{"formula": "AgPd2Zr", "sg": "#123", "case": "(1 1 0) surface plane, 9.7 Å film", "xc": "SevenNet-0 (machine-learned potential)", "surface energy σ [J m⁻²]": 1.01}
{"formula": "C4Hf2TaV", "sg": "#166", "case": "(11-20) surface plane, 7.9 Å film", "xc": "DFT-r2SCAN", "surface energy σ [J m⁻²]": 3.40}
{"formula": "GeNi5", "sg": "#65", "case": "(0 1 0) surface plane, 5.2 Å film", "xc": "DFT-r2SCAN", "remark": "doubtful: it includes the strain energy of another functional's geometry", "surface energy σ [J m⁻²]": 2.56}
{"formula": "In3O2Y6", "sg": "#139", "case": "(1 0 1) surface plane, 4.6 Å film", "xc": "DFT-r2SCAN", "surface energy σ [J m⁻²]": 1.00}
{"formula": "La3Rh2AgIn3", "sg": "P-62m", "case": "(10-10) surface, 6.5 Å film", "xc": "DFT-r2SCAN", "surface energy σ [J m⁻²]": 1.04}
{"formula": "NaSmTe2", "sg": "#166", "case": "(11-20) surface plane, 4.5 Å film", "xc": "PET-OMat-S (machine-learned potential)", "surface energy σ [J m⁻²]": 0.37}
{"formula": "PSc5Se4", "sg": "#87", "case": "(1 0 0) surface plane, 17.0 Å film", "xc": "DFT (LDA)", "remark": "doubtful: it includes the strain energy of another functional's geometry", "surface energy σ [J m⁻²]": 1.08}
{"formula": "S2TeZn3", "sg": "#44", "case": "(0 1 0) surface plane, 11.9 Å film", "xc": "Stillinger-Weber (force field)", "surface energy σ [J m⁻²]": 1.07}
{"formula": "V4WRu", "sg": "Cmmm", "case": "(100) surface, 8.4 Å film", "xc": "DFT-r2SCAN", "surface energy σ [J m⁻²]": 3.07}
{"formula": "In3Ir2TiZr2", "sg": "#38", "case": "(0 1 0) surface plane, 19.3 Å film", "xc": "DFT (LDA)", "remark": "doubtful: it includes the strain energy of another functional's geometry", "surface energy σ [J m⁻²]": 2.17}
{"formula": "B4Ti3", "sg": "#71", "case": "(1 0 0) surface plane, 6.0 Å film", "xc": "MS-PBEl", "remark": "doubtful: it includes the strain energy of another functional's geometry", "surface energy σ [J m⁻²]": 3.55}
{"formula": "Ti4TaCo5", "sg": "P4/mmm", "case": "(101) surface, 11.4 Å film", "xc": "PET-OMat-S (machine-learned potential)", "surface energy σ [J m⁻²]": 2.23}
{"formula": "Zn3In", "sg": "Cmcm", "case": "(110) surface, 9.7 Å film", "xc": "DFT-r2SCAN", "surface energy σ [J m⁻²]": 0.65}
{"formula": "Hf8Si", "sg": "#139", "case": "(1 0 0) surface plane, 18.6 Å film", "xc": "DFT-HSE06", "remark": "doubtful: it includes the strain energy of another functional's geometry", "surface energy σ [J m⁻²]": 1.99}
{"formula": "Ga4Ni3Sr3", "sg": "#160", "case": "(11-20) surface plane, 15.4 Å film", "xc": "DFT-HSE06", "remark": "doubtful: it includes the strain energy of another functional's geometry", "surface energy σ [J m⁻²]": 1.03}
{"formula": "Sr2LaF8", "sg": "Immm", "case": "(001) surface, 6.1 Å film", "xc": "DFT-HSE06", "remark": "doubtful: it includes the strain energy of another functional's geometry", "surface energy σ [J m⁻²]": 0.65}
{"formula": "Mo2N3", "sg": "#8", "case": "(0 1 0) surface plane, 8.5 Å film", "xc": "optB88-vdW", "remark": "doubtful: it includes the strain energy of another functional's geometry", "surface energy σ [J m⁻²]": 2.55}
{"formula": "Al2InN3", "sg": "#9", "case": "(0 1 0) surface plane, 4.9 Å film", "xc": "r2SCAN+D3(BJ)", "surface energy σ [J m⁻²]": 2.34}
{"formula": "MgPbSe3Sn", "sg": "#156", "case": "(11-20) surface plane, 4.1 Å film", "xc": "HSEsol", "remark": "doubtful: it includes the strain energy of another functional's geometry", "surface energy σ [J m⁻²]": 0.21}
{"formula": "C4Nb2Ti3", "sg": "#12", "case": "(0 0 1) surface plane, 6.5 Å film", "xc": "DFT-HSE06", "remark": "doubtful: it includes the strain energy of another functional's geometry", "surface energy σ [J m⁻²]": 2.65}
{"formula": "MnMo5Nb6", "sg": "#71", "case": "(0 0 1) surface plane, 13.4 Å film", "xc": "DFT-HSE06", "remark": "doubtful: it includes the strain energy of another functional's geometry", "surface energy σ [J m⁻²]": 2.90}
{"formula": "FeGaPt3", "sg": "#15", "case": "(0 0 1) surface plane, 4.4 Å film", "xc": "DFT-HSE06", "remark": "doubtful: it includes the strain energy of another functional's geometry", "surface energy σ [J m⁻²]": 1.46}
{"formula": "Cr2HfVN4", "sg": "R3m", "case": "(11-20) surface, 4.5 Å film", "xc": "DFT-r2SCAN", "remark": "doubtful", "surface energy σ [J m⁻²]": 2.51}
{"formula": "MnFe2Ga", "sg": "Fm-3m", "case": "(110) surface, 7.9 Å film", "xc": "MACE-MPA-0 (machine-learned potential)", "remark": "not the ground state", "surface energy σ [J m⁻²]": 1.73}